{"formula": "MoHCp adsorbed on Mo(321)", "xc": "rev-vdW-DF2", "nearest-neighbour distance from adsorbate Mo to surface Mo [Å]": 2.48, "minimum adsorbate–surface C–Mo distance [Å]": 2.25, "minimum adsorbate–surface H–Mo distance [Å]": 1.88, "longest Mo–C bond in the adsorbed species [Å]": 2.54, "maximum C–C bond distance in the adsorbate [Å]": 1.54, "Mo–H bond length in the adsorbate [Å]": 1.92}